First-principles data

[r2SCAN] RuTiO4 (Cmmm): electronic DOS in a window of about ±0.2 eV centered on the Fermi energy = 0.391 states/eV per atom, near-E_F spin polarization = -91.69 %, maximum spin magnetic moment on a single atom = 1.150 μB
[r2SCAN+D3(BJ)] MgAlB4 (Immm): electronic DOS in a window of about ±0.2 eV centered on the Fermi energy = 0.120 states/eV per atom
[PBE] ZrTi2C3 (P-3m1), (10-10) surface, d_slab = 11.0 Å: electronic DOS in a window of about ±0.2 eV centered on the Fermi energy = 0.506 states/eV per atom
[r2SCAN] Na2CuO2 (Immm), (010) surface, d_slab = 6.8 Å: electronic DOS in a window of about ±0.2 eV centered on the Fermi energy = 0.141 states/eV per atom, near-E_F spin polarization = 99.39 %, maximum spin magnetic moment on a single atom = 0.584 μB